Calculated properties

formula; symmetry; case; functional; remark; result
the gas-phase insertion TaH3Cp2 + SiCl2 → TaH2(SiHCl2)Cp2; -; -; transition-state theory with Eckart tunneling on PW6B95-D3(BJ)//ωB97X-D3(BJ); "the same calculation in ωB97M-V missed its lab check on rates; overstated, as the saddle lies below the reactants; may be far slower at low pressure"; "log10 of the bimolecular rate constant in cm³/(molecule·s) at 100 °C (high-pressure limit) -9.6; log10 of the bimolecular rate constant in cm³/(molecule·s) at 200 °C (high-pressure limit) -9.6; log10 of the bimolecular rate constant in cm³/(molecule·s) at 300 °C (high-pressure limit) -9.9; log10 of the bimolecular rate constant in cm³/(molecule·s) at 400 °C (high-pressure limit) -10.6"
hydroxylated, reconstructed SrO-terminated (001) surface of tetragonal SrTiO3, with OH bridging two Sr and lattice OH, after replacing 0.8 OH per nm² by Br; -; reaction OH(surface) + 1/2 Br2(g) → Br(surface) + 1/2 O2(g) + 1/2 H2(g), surface unit cell of 1.21 nm²; HSE06//r2SCAN+rVV10; not checked against measurements; cumulative average reaction energy up to this coverage, starting from zero 0.79 eV
Ge4Se3S; P-1; N on the Se site, ordered alloy, Wyckoff position 2i, coordinated by 3 Ge at an average distance of 2.56 Å; r2SCAN+rVV10 with HSE06 band edges + a polaron self-interaction correction; "may be too deep; this method missed its lab check"; "(0/-1) defect level above the top of the valence band 0.16 eV; (0/-1) defect level below the bottom of the conduction band 1.30 eV"
Au on Si's site near the interface of HfO2/SiO2 on Si0.75Ge0.25(001) strained to Si; -; 3.0 Å into the Si0.75Ge0.25 from interface 1, the upper (001) face of Si0.75Ge0.25 against SiO2; HSE06; one site in one model; ε(0/-1) − E_VBM, Si0.75Ge0.25 0.24 eV
rhombohedral LAO; -; O vacancy adjacent to N on the O site, charge -1, atom: N with 2 Al at 1.89 to 1.91 Å and 4 La at 2.51 to 2.71 Å, part of the defect; r2SCAN ΔSCF; such values missed their lab check; "N 1s BE shift referenced to the nitrogen-on-oxygen defect with charge -1 0.10 eV; initial-state N 1s binding-energy shift with respect to the N_O defect with charge -1 0.19 eV; final-state relaxation contribution to the N 1s BE shift (reference: N on the O sublattice at charge -1) -0.09 eV"
interstitial H in amorphous In-Ga-Zn oxide (In:Ga:Zn = 3:2:1); -; 174-atom sample no. 1, Fermi level at the conduction band minimum, against ½H2; HISS; "a learned potential made the glass; the activation energy is too high, to judge by measurements"; combined formation (lowest) and long-range migration energy, E_f + Eb, in the +1 charge state 0.51 eV
dissociation of adsorbed Si2H6 into adsorbed SiH3SiH2 and H on Cl-covered, Si-terminated tetragonal MoSi2(112) (8.1 Cl nm⁻²); -; 1.24 nm² surface supercell; rev-vdW-DF2; "this method missed its lab check on clean surfaces' barriers; the surface itself rearranges; the layer has a lower arrangement that the search missed; the saddle has no imaginary mode on a rigid slab; the layer rearranges into a higher form than its reference, and a lower one may exist; may include a further rebuilding of the surface"; activation barrier relative to the adsorbed reactant 0.75 eV
rutile SnO2; P42/mnm; Al on Sn's site next to Sb on Sn's site, charge +1, spin 1/2, about C1 symmetry, nucleus: O with 1 Al at 2.12 Å and 2 Sn at 2.22 Å, with the most spin; HSE06; -; "oxygen-17 hyperfine interaction tensor eigenvalue closest to zero 76.7 MHz; ¹⁷O principal hyperfine coupling constant (middle by magnitude) 78.6 MHz; ¹⁷O A-tensor eigenvalue of largest magnitude -312 MHz; core spin-polarisation contribution to A_iso(¹⁷O) 113 MHz"
fluorine substituting for oxygen in amorphous indium gallium zinc oxide (In:Ga:Zn = 1:2:1); -; per-site values, averaged; HISS + transition-state theory with r2SCAN prefactors; "a learned potential made the glass; not checked against measurements; a lower hop is often missed; one hop doesn't show how mobile it is"; "log10 of the lowest-barrier hop rate per second, charge +1, F moving to another site, at 100 °C -12.9; log10 of the lowest-barrier hop rate per second, charge +1, F moving to another site, at 250 °C -5.4; log10 of the lowest-barrier hop rate per second, charge +1, F moving to another site, at 400 °C -1.2"
In-Zn-O in the amorphous phase (In:Zn at. ratio 5:1); -; "In atom (bonded to 5 O; 3.16 Å from the defect) at interstitial H (charge -1; as H on metal; nearest metals In at 1.8 Å, In at 2.1 Å, In at 2.8 Å, In at 3.1 Å and In at 3.2 Å)"; HSE06 on r2SCAN geometries; "such values missed their lab check, which had only other elements; a learned potential made the glass; usually not the lowest form at this charge; the sign means little, as η is near 1"; ¹¹⁵In NMR quadrupolar coupling parameter C_Q 160 MHz
molybdenum phosphide; P-6m2; vacancy-mediated migration of Fe, substitutional on the Mo site, paired with V_Mo; RPBE on r2SCAN geometries; "not checked against measurements; activation energies built on it missed their lab check"; "in-plane migration barrier, (001) plane 3.65 eV; upper bound on the migration barrier for three-dimensional diffusion 4.96 eV; E_saddle,max (solute hops) − E_min (solute–vacancy pair) 1.61 eV"
Al7BN8; Cm; Li on the Al site, ordered alloy, Wyckoff position 4b, coordinated by 4 N at an average distance of 1.90 Å; r²SCAN; this charge state isn't settled; local magnetic moment on the Li atom in charge state +1, within its PAW sphere 0.01 μB